Computed values

Compound & Symmetry & System & Functional & Remark & Result & observed \\
\hline
monoclinic Cu2Te2S & C2/m & - & r2SCAN+SOC & - & near-Fermi-level density of states (DOS, window half-width ≈ 0.2 eV) 0.442 states/eV per atom & - \\
HfTaB4 & P6/mmm & - & DFT-r2SCAN & - & near-Fermi-level density of states (DOS, window half-width ≈ 0.2 eV) 0.207 states/eV per atom; G_VRH 234.5 GPa; modulus of elasticity (Hill average) 553.6 GPa; elastic modulus C11 621.4 GPa; elastic modulus C12 110.2 GPa; elastic modulus C13 168.5 GPa & - \\
hexagonal Mo2CSi & P63/mmc & - & revTPSS & - & near-Fermi-level density of states (DOS, window half-width ≈ 0.2 eV) 0.597 states/eV per atom & - \\
tetragonal Ti3RuPd4 & P4/mmm & - & r2SCAN+D3(BJ)-ATM & - & near-Fermi-level density of states (DOS, window half-width ≈ 0.2 eV) 0.489 states/eV per atom & - \\
CaNiCu2 & R3m & - & DFT-r2SCAN & - & near-Fermi-level density of states (DOS, window half-width ≈ 0.2 eV) 0.435 states/eV per atom; average band velocity magnitude at EF 5.803 10⁵ m/s; direction-averaged Drude plasma frequency 5.313 eV; ab-plane unscreened plasma frequency 5.894 eV; intraband plasma frequency ωp (E ∥ c) 3.900 eV; ρ0λ averaged over transport directions 12.19 10⁻¹⁶ Ω m² & - \\
orthorhombic Sc4AsSe3 & Cmmm & +2% (001) biaxial strain & DFT-HSE06 & - & near-Fermi-level density of states (DOS, window half-width ≈ 0.2 eV) 0.402 states/eV per atom; strain-induced change in total energy 7.914 meV/atom; mean in-plane stress σ∥ (positive = tensile) 3.109 GPa & - \\
L12 Ni3Fe & Pm-3m & - & DFT (LDA) & - & near-Fermi-level density of states (DOS, window half-width ≈ 0.2 eV) 0.845 states/eV per atom; average band velocity magnitude at EF 2.604 10⁵ m/s; spin polarization near EF -62.34 %; maximum site-projected spin moment 2.714 μ_B & ordered moment = 2.97 μB (Cu3Au type (L1_2), for Fe, 298 K, neutron diffraction and magnetization) \\
TaAu2 & I4/mmm & - & DFT-r2SCAN & - & near-Fermi-level density of states (DOS, window half-width ≈ 0.2 eV) 0.605 states/eV per atom; average band velocity magnitude at EF 4.225 10⁵ m/s; direction-averaged Drude plasma frequency 4.348 eV; ab-plane unscreened plasma frequency 4.316 eV; intraband plasma frequency ωp (E ∥ c) 4.412 eV; ρ0λ averaged over transport directions 13.30 10⁻¹⁶ Ω m² & - \\
tetragonal Sc2O & I41/amd & - & DFT-r2SCAN & - & near-Fermi-level density of states (DOS, window half-width ≈ 0.2 eV) 0.579 states/eV per atom; direction-averaged Drude plasma frequency 2.592 eV; ab-plane unscreened plasma frequency 2.292 eV; intraband plasma frequency ωp (E ∥ c) 3.108 eV; ρ0λ averaged over transport directions 25.75 10⁻¹⁶ Ω m²; (ρλ)_ab 29.39 10⁻¹⁶ Ω m² & - \\
tetragonal Sc2NbZn & P4/mmm & - & DFT-HSE06 & - & near-Fermi-level density of states (DOS, window half-width ≈ 0.2 eV) 0.560 states/eV per atom; average band velocity magnitude at EF 4.115 10⁵ m/s & - \\
hexagonal Cu2Si & P-62m & - & DFT (LDA) & - & near-Fermi-level density of states (DOS, window half-width ≈ 0.2 eV) 0.213 states/eV per atom & - \\
trigonal ZnZr & P-3m1 & - & AM05 & - & near-Fermi-level density of states (DOS, window half-width ≈ 0.2 eV) 0.819 states/eV per atom; average band velocity magnitude at EF 3.302 10⁵ m/s & - \\
cubic CaLiScIn & F-43m & - & DFT-PBEsol & - & near-Fermi-level density of states (DOS, window half-width ≈ 0.2 eV) 0.725 states/eV per atom; average band velocity magnitude at EF 3.030 10⁵ m/s & - \\
cubic Mn2CoIn & F-43m & -1% (111) biaxial strain & optPBE-vdW & not the ground state & near-Fermi-level density of states (DOS, window half-width ≈ 0.2 eV) 0.775 states/eV per atom; average band velocity magnitude at EF 2.886 10⁵ m/s; spin polarization near EF -34.89 %; maximum site-projected spin moment 3.392 μ_B; strain-induced change in total energy 2.071 meV/atom; mean in-plane stress σ∥ (positive = tensile) -2.028 GPa & - \\
orthorhombic Zr4RuCu & Cmmm & +0.5% (100) biaxial strain & HISS & - & near-Fermi-level density of states (DOS, window half-width ≈ 0.2 eV) 0.496 states/eV per atom; strain-induced change in total energy 0.683 meV/atom; mean in-plane stress σ∥ (positive = tensile) 1.119 GPa & - \\
tetragonal Hf3Ru2Pd & P4/mmm & - & DFT-PBEsol & - & near-Fermi-level density of states (DOS, window half-width ≈ 0.2 eV) 0.583 states/eV per atom; G_VRH 68.39 GPa; modulus of elasticity (Hill average) 183.3 GPa; elastic modulus C11 316.1 GPa; elastic modulus C12 118.7 GPa; elastic modulus C13 157.4 GPa & - \\
cubic HfTaAl4 & F-43m & - & SCAN & - & near-Fermi-level density of states (DOS, window half-width ≈ 0.2 eV) 0.430 states/eV per atom & - \\
tetragonal MoNi2Al & P4/mmm & under +3% shear between [110] and [001] & WC & - & near-Fermi-level density of states (DOS, window half-width ≈ 0.2 eV) 0.779 states/eV per atom; average band velocity magnitude at EF 3.794 10⁵ m/s & - \\
Mg2ScZrAu2In2 & P-4m2 & - & vdW-DF3-opt1 & - & near-Fermi-level density of states (DOS, window half-width ≈ 0.2 eV) 0.358 states/eV per atom & - \\
AlB2-type ZrB2 & - & under +3% shear between [0001] and [1-100] & optB86b-vdW & - & near-Fermi-level density of states (DOS, window half-width ≈ 0.2 eV) 0.109 states/eV per atom; strain-induced change in total energy 7.268 meV/atom; shear stress 7.618 GPa & - \\
cubic La7Tl & Fm-3m & - & DFT-r2SCAN & - & near-Fermi-level density of states (DOS, window half-width ≈ 0.2 eV) 1.340 states/eV per atom & - \\
tetragonal MnPt5Fe2 & I4/mmm & - & BEEF-vdW & not the ground state & near-Fermi-level density of states (DOS, window half-width ≈ 0.2 eV) 0.829 states/eV per atom; spin polarization near EF -33.29 %; maximum site-projected spin moment 3.813 μ_B & - \\
hexagonal Mg4SnC2Sb & P-6m2 & - & DFT (LDA) & - & near-Fermi-level density of states (DOS, window half-width ≈ 0.2 eV) 0.687 states/eV per atom & - \\
trigonal TaNb2S2Se4 & P3m1 & - & DFT-r2SCAN & - & near-Fermi-level density of states (DOS, window half-width ≈ 0.2 eV) 0.604 states/eV per atom & - \\
SrCaAuAl & Amm2 & on the lattice of SrCaAuZn & DFT-PBEsol & - & near-Fermi-level density of states (DOS, window half-width ≈ 0.2 eV) 0.828 states/eV per atom; average band velocity magnitude at EF 3.996 10⁵ m/s; direction-averaged Drude plasma frequency 4.110 eV; ρ0λ averaged over transport directions 14.35 10⁻¹⁶ Ω m² & - \\
Sn2GeSi & P-6m2 & - & r2SCAN+SOC & - & near-Fermi-level density of states (DOS, window half-width ≈ 0.2 eV) 0.012 states/eV per atom & - \\
trigonal Ti3MoGe2 & P-3m1 & - & rev-vdW-DF2 & - & near-Fermi-level density of states (DOS, window half-width ≈ 0.2 eV) 0.737 states/eV per atom & - \\
BaAgZn2Ga & Imm2 & at 1 GPa & DFT-HSE06 & - & near-Fermi-level density of states (DOS, window half-width ≈ 0.2 eV) 0.358 states/eV per atom & - \\
cubic Laves phase YbCo2 & - & +3% equibiaxial strain in (001), other strain components zero & PBEsol+SOC & 4f moments left out & near-Fermi-level density of states (DOS, window half-width ≈ 0.2 eV) 1.329 states/eV per atom; maximum site-projected spin moment 1.433 μ_B; maximum on-site orbital magnetic moment (absolute value) 0.116 μ_B & - \\
orthorhombic Pb2Si5C & Cmm2 & in the unit cell of Sn2Si5C & TASK & - & near-Fermi-level density of states (DOS, window half-width ≈ 0.2 eV) 0.122 states/eV per atom & - \\
NbPt2 & Immm & +1.6% biaxial strain in the (001) plane, other dimensions held & WC & - & near-Fermi-level density of states (DOS, window half-width ≈ 0.2 eV) 0.594 states/eV per atom; average band velocity magnitude at EF 5.786 10⁵ m/s & - \\
trigonal TaNbSiC3 & P3m1 & - & DFT-HSE06 & - & near-Fermi-level density of states (DOS, window half-width ≈ 0.2 eV) 0.352 states/eV per atom; G_VRH 83.77 GPa; modulus of elasticity (Hill average) 222.6 GPa; elastic modulus C11 381.6 GPa; elastic modulus C12 124.8 GPa; elastic modulus C13 132.8 GPa & - \\